Formula & Space group & Case & Functional & Result \\
\hline
TiCoMoAl & F-43m & on the lattice of TiWMoAl & revTPSS & density of states within about 0.2 eV of the Fermi level 0.949 states/eV per atom; spin polarisation near the Fermi level -8.50 %; largest spin moment on one atom 1.625 μB \\
CoNi3Ge2Si2 & Pm & - & PBEsol & density of states within about 0.2 eV of the Fermi level 0.301 states/eV per atom \\
Ta2NbSi6 & C222 & (001) biaxial strain, ε = -1% & PBE & density of states at the Fermi level 0.366 states/eV per atom; energy relative to the unstrained cell 3.937 meV/atom; mean in-plane stress, positive in tension -4.283 GPa \\
tetragonal BiOCl & - & pressure: 4 GPa & PBE+D3(BJ) & change in volume -5.704 % \\